{"formula": "InGaZnO₄", "sg": "P2/m", "case": "Al_Ga-V_Zn complex, Ga and Zn ordered in rows, charge -1, spin 1/2, about C1 symmetry, nucleus: Ga with 5 O at 1.87 to 2.15 Å, 1.9 Å from the atom with the most spin", "xc": "DFT-HSE06", "remark": "this charge is never the stable one; the isotropic part lacks core polarization", "principal ⁶⁹Ga hyperfine value (smallest in size) [MHz]": -94.7, "principal ⁶⁹Ga hyperfine value (middle in size) [MHz]": -96.6, "principal ⁶⁹Ga hyperfine value (largest in size) [MHz]": -98.9}
{"formula": "amorphous Si₃N₄, surface groups: 4.3 NH₂/nm² + 4.3 NH/nm²", "case": "reaction N-H* + SiMe2(NMe2)2 → N-SiMe2(NMe2)* + HNMe2 (SiMe2(NMe2)2 = bis(dimethylamino)dimethylsilane), 1.16 nm² slab cell, gas phase at 10 Pa", "xc": "transition-state theory on optB88-vdW//r2SCAN+rVV10", "remark": "r2SCAN+rVV10 missed its lab check on sticking probabilities; its edge-sharing tetrahedra may be unusually reactive; one patch of a glass that a learned potential made; the slab has a lower form", "log10 of the net rate per site in s⁻¹, ignoring competing reactions (150 °C)": -9.8, "log10 of the net rate per site in s⁻¹, ignoring competing reactions (250 °C)": -8.5, "log10 of the net rate per site in s⁻¹, ignoring competing reactions (350 °C)": -7.6, "log10 of the net rate per site in s⁻¹, ignoring competing reactions (450 °C)": -6.9}
{"formula": "O-vacancy defect in an a-In-Zn-O film composition of In:Zn = 2:1 (atomic)", "case": "site-averaged, E_F at the CBM, relative to ½O₂", "xc": "DFT-HSE06", "remark": "a learned potential made the glass; not checked against measurements", "formation energy (charge +2) [eV]": 2.00}
{"formula": "bare W(110) surface", "case": "reaction MoOF4 → MoOF3* + F* at a full inhibitor layer of acetic acid (bound by AcOH → C2H3O2* + ½ H2; 7.4 per nm²), 1.48 nm² supercell", "xc": "optB88-vdW//r2SCAN+rVV10", "remark": "not checked against measurements; the inhibitors move aside, over an unknown barrier", "reaction energy (from the separated reactants to the adsorbed products) [eV]": -0.65}
{"formula": "gas-phase dissociative ionization e⁻ + GaH(OEt) → Ga(OEt)⁺ + H + 2 e⁻", "xc": "ωB97M-V//ωB97X-D3(BJ)", "remark": "not checked against measurements", "thermochemical threshold energy at 0 K [eV]": 9.79}
{"formula": "monoclinic (P21/c) ZrO2 with Lu on 12.5% of the cation sites and compensating vacancies on 3.12% of the O sites", "case": "stress-free, one quasi-random Zr28Lu4O62 cell", "xc": "DFT-HSE06", "remark": "not checked against measurements", "mean optical permittivity": 4.36}
{"formula": "wurtzite ZnO with Sc on 4.17% of the cation sites and compensating vacancies on 2.08% of the cation sites", "case": "stress-free, one quasi-random Zn45Sc2O48 cell, single domain", "xc": "DFT-PBEsol", "remark": "not checked against measurements; functionals disagree widely", "piezoelectric constant e33 [C/m²]": 1.75}
{"formula": "bare Ru(0001) surface relative to amorphous SiO₂ with 4.1 OH nm⁻²", "case": "initial uptake of RuO4 after the inhibitor 3-hexyne (100 Pa; a full layer wherever it stays), under 10 Pa of precursor", "xc": "transition-state theory on optB88-vdW//r2SCAN+rVV10 (no better than guessing on published processes)", "remark": "r2SCAN+rVV10 missed its lab check on sticking probabilities; first steps on ideal surfaces, not a film's selectivity; one patch of a glass that a learned potential made; the limits are for a further step that takes 1 s or no time; the slab has a lower form; this approach missed its lab check on selectivity; uptake on Ru(0001) is rough", "lower limit of log10 of the uptake rate on Ru(0001) over that on SiO2 (150 °C)": 10.1, "lower limit of log10 of the uptake rate on Ru(0001) over that on SiO2 (250 °C)": 9.0, "lower limit of log10 of the uptake rate on Ru(0001) over that on SiO2 (350 °C)": 8.2, "upper limit of log10 of the uptake rate on Ru(0001) over that on SiO2 (150 °C)": 22.2, "upper limit of log10 of the uptake rate on Ru(0001) over that on SiO2 (250 °C)": 21.1, "upper limit of log10 of the uptake rate on Ru(0001) over that on SiO2 (350 °C)": 20.3}
{"formula": "amorphous phase of In-Ga-Zn-O with 1:1:2 cation stoichiometry", "case": "O atom (bonded to 1 Ga and 2 Zn; 3.32 Å from the defect) at an O vacancy (charge +2; the missing O was bonded to 1 Ga and 2 Zn; nearest metals Zn at 2.4 Å, Zn at 2.5 Å, Ga at 3.0 Å, Zn at 3.6 Å and Zn at 3.6 Å)", "xc": "DFT-r2SCAN", "remark": "such values missed their lab check; a learned potential made the glass", "quadrupole coupling C_Q of ¹⁷O [MHz]": 5.72, "field-gradient asymmetry η": 0.39}
{"formula": "Zr-doped ZnO (P63mc, 6.25% of Zn sites substituted, 2.6×10²¹ cm⁻³)", "case": "periodically repeated neutral dopants, lattice constants fixed at the undoped r2SCAN values, no SOC", "xc": "TASK on r2SCAN geometries", "remark": "not checked against measurements", "shift of the valence band edge on doping (aligned at the host's cores) [eV]": 0.061, "spectral weight kept by the valence band edge [%]": 67, "share of the valence band edge on Zr [%]": 0.1, "shift of the conduction band edge on doping (aligned at the host's cores) [eV]": -0.264, "spectral weight kept by the conduction band edge [%]": 94, "share of the conduction band edge on Zr [%]": 2.2}
{"formula": "fluorite-type AuGa₂", "xc": "r2SCAN with spin–orbit coupling", "remark": "not checked against measurements", "squared Drude plasma energy [eV²]": 53.0}
{"formula": "gas-phase dissociative ionization e⁻ + GeH(NMe2)2 → GeH(NMe2) + NMe2⁺ + 2 e⁻", "xc": "ωB97M-V//ωB97X-D3(BJ)", "remark": "not checked against measurements; a ground state's spin is unsure; the ion is taken intact, though it has a lower isomer", "thermochemical threshold energy at 0 K [eV]": 10.02}